## TaS3 (tantalum trisulfide) (C2/m), at 300 K
r2SCAN+rVV10 results
remark: metallic, and in good metals electrons carry most of the heat; the lattice part leaves out scattering by electrons, so may be too high
lattice thermal conductivity along the a axis: 1.3 W m⁻¹ K⁻¹
lattice thermal conductivity along the b axis: 19 W m⁻¹ K⁻¹
c-axis lattice thermal conductivity: 3.3 W m⁻¹ K⁻¹

## CrVO3 (R3c), at 600 K
r2SCAN+U results
κ_lat: 13 W m⁻¹ K⁻¹
lattice thermal conductivity κ_pure of isotopically pure material: 13 W m⁻¹ K⁻¹
κ_L at 100 nm grain size: 8.9 W m⁻¹ K⁻¹
lattice thermal diffusivity: 3.3 mm²/s
volumetric heat capacity at constant volume: 3.83 MJ/(m³ K)
heat-capacity-weighted anharmonic phonon linewidth as a percentage of frequency: 1.7